| crystal | case | method | remark | result |
|---|---|---|---|---|
| bare 4H-SiC(11-20) | surface Si atom (bonded to 3 C, and to In of the adsorbate; level with the adsorbate-free surface's top heavy atom) beside reacted InMe3 (split into CH3In (on C and Si), CH3 (on Si) and CH3 (on C)), areal coverage of 0.93 per square nanometer | HSE06 ΔSCF on r2SCAN+rVV10 geometries | its lab check passed, but had no case like this; other products may be lower | Si 2p3/2 BE (vs. E_vac of the adsorbate-free surface, one-point calibration to experiment) 104.87 eV; silicon 2p3/2 core-electron binding energy shift (ΔCEBE) from the same level in the substrate -0.70 eV |
| Sc/P co-substituted Pca2₁ Hf0.5Zr0.5O2 (Sc on 3.12% of cation sites, P on 3.12% of cation sites) | unstressed, one Hf15Zr15ScPO64 SQS, uniform polarization inversion, SA-type oxygen displacement across the cation planes, Pbcm structure on the path | HSE06 on r2SCAN+rVV10 geometries | - | theoretical energy band gap (at the transition state) 5.28 eV |
| Mg_Ga near the a-SiO2/a-InGaZnO4 interface | 2.7 Å into the a-InGaZnO4 from interface 1 | DFT (r2SCAN) | one site in one model; shallow levels aren't counted | preferred charge state for a Fermi level at the valence band top of amorphous InGaZnO4 1 e; stable charge state with the Fermi level at the conduction band minimum of a-InGaZnO4 -1 e |
| the reaction AlI3* → AlI2* + I* on Al/Ni-terminated NiAl(110) precovered with 7.5 Cl per nm² | 0.94 nm² cell | rev-vdW-DF2 | this method missed its lab check on clean surfaces' barriers; it may split as it lands; the saddle has no imaginary mode on a rigid slab | activation energy (Ea) relative to the adsorbed reactant state 0.40 eV |
| hydroxylated α-Al2O3(0001), with 15.3 bridging OH per nm² | gain peak (mostly the O-H stretch of hydrogen-bonded OH bonded to three Al) in the infrared difference spectrum (after less before, reacting groups only, field normal to the surface, 20 cm-1 line width) of the step O-SiMe3* + AlMe3 → O-AlMe2* + SiMe4 (earlier: SiMe3(NMe2) binds at O-H and loses NMe2 as HNMe2), 1.4 nm² cell | r2SCAN+rVV10 | not checked against measurements; the product may have lower forms | IR intensity increase ΔI per cell, as one line of the same peak height 7.3 km/mol |
| amorphous oxide of Ga and Zn in the atomic ratio 1:1 | Zn atom (bonded to 4 O at 1.89 to 2.02 Å), defect-free, melt-quenched sample 6 | r2SCAN with semicore states | such values missed their lab check; a learned potential made the glass | nuclear quadrupole coupling constant C_Q of ⁶⁷Zn 20.7 MHz |
| a shorted capacitor of polar (Pca21) Hf0.5Zr0.5O2 (001) between Mo(110) electrodes | 8 cation planes thick, ordered alloy, bcc Mo strained to fit the film, single domain, polarization counted from cubic fluorite, with Sn in place of all the outermost cations at its top interface, polarized toward the top interface | r2SCAN+rVV10 | not checked against measurements; an interface reacted | out-of-plane polarisation at the film centre normalised to the bulk value 102 % |
| N on O's site near the interface of amorphous Al2O3 on amorphous InGaZn4O7 | 2.2 Å into the amorphous InGaZn4O7 from interface 1, at a site bonded to 4 Zn | hybrid DFT (HSE06) | one site in one model; a metastable level; the glass itself may hold the carrier; includes a wider rearrangement of the stack; not converged with the cell's size; this method missed its lab check; includes rebonding | ΔQ (+2/+1) 20.6 amu^½ Å |
| Mo–(CH3)3CN bond scission in surface-bound Mo((CH3)3CN)2Cl2, yielding Mo((CH3)3CN)Cl2* and (CH3)3CN*, on a (110) molybdenum surface with 11.4 coadsorbed H atoms per nm² | supercell area of 1.75 nm² | harmonic transition-state theory on optB88-vdW//rev-vdW-DF2 | the same calculation in rev-vdW-DF2 missed its lab check on clean surfaces' barriers; may be too fast, as any rise to the separated fragments isn't counted | log10 of the forward rate constant in s⁻¹ at 200 °C 5.2; log10 of the forward rate constant in s⁻¹ at 300 °C 6.3; log10 of the forward rate constant in s⁻¹ at 400 °C 7.1; log10(reaction probability per collision from the gas) at 300 °C, site blocking by the layer ignored 0.0 |
| OH-terminated Si(111) (one OH per top-layer Si) | etch step (*Si)3Si(OH) + HCl(g) → (*Si)2SiCl(OH) + *SiH (HCl breaking the Si-Si back bond), cell area 1.15 nm² | HSE06-D3(BJ)//r2SCAN+rVV10 | r2SCAN+rVV10 missed its lab check on barriers; a higher saddle may lie on the way; a lower path may exist; the saddle covers only a later part of the step; the saddle covers only part of the step | back-reaction barrier 1.18 eV |
| OCH3-functionalized α-cristobalite SiO2(101) (4.9 groups/nm²) | O atom (in CO; bonded to C) of reacted CO (turned into C2H3O (with CH3 from the slab, on O)), areal coverage of 0.61 per square nanometer | r2SCAN ΔSCF on r2SCAN+rVV10 geometries | its lab check passed, but had no case like this; other products may be lower | O 1s BE (vs. E_vac of the adsorbate-free surface, one-point calibration to experiment) 536.58 eV; oxygen 1s core-electron binding energy shift (ΔCEBE) from the same level in the substrate -0.27 eV; O 1s initial-state shift vs. the substrate line -0.45 eV; relaxation contribution to the O 1s chemical shift with respect to the substrate peak 0.18 eV |
| amorphous oxide of In and Ga in the atomic ratio 1:5 | Ga atom (bonded to 4 O at 1.78 to 1.87 Å), defect-free, melt-quenched sample 3 | LAK on r2SCAN geometries | such values missed their lab check; a learned potential made the glass; the sign means little, as η is near 1 | ⁷¹Ga NMR quadrupolar coupling parameter C_Q -19.3 MHz |